First-principles data

Compound	Symmetry	System	Functional	Remark	Result
In3NiAg4	P2/m, no. 10	-	r2SCAN	-	volume 18.5 Å³ per atom
TaPb2ScO6	I4/m, no. 87	-	AM05	-	calculated band gap 2.35 eV
Ca4As2HBr	R-3m, no. 166	-	PBEsol+D3	-	volume 23.7 Å³ per atom
Pd4MnSc5	P4/mmm, no. 123	spins alternating (100) planes	r2SCAN	-	net moment 0.00 μB per atom
Tl2PbCaSe2Br2	R3m, no. 160	-	mTASK	-	calculated smallest direct gap 2.899 eV
NiRh5	P4/mmm, no. 123	-	PBEsol	-	energy of formation 0.02 eV per atom
Au4Ag3In3Sn2	R3m	-	PET-OMat-S (machine-learned potential)	without LO-TO splitting	top optical phonon 138 cm⁻¹
SnNd2LaO	P4/mmm, no. 123	+1% biaxial strain in the (001) plane	HISS	doubtful: the cells may be in different spin or electronic states, so their differences needn't come from the stated change	largest spin moment on one atom 3.023 μB
Hf2ZrSiO8	P-42m	-	r2SCAN	-	calculated smallest direct gap 4.423 eV
Co2Pt5Ge3Si5	R3m	-	r2SCAN	-	energy of formation -0.07 eV per atom
AlAu2Ti	P4/mmm, no. 123	-	HSE06	-	energy of formation -0.44 eV per atom
CaFeAuSi2	I-4m2	-	r2SCAN	not the ground state; doubtful	energy of formation -0.40 eV per atom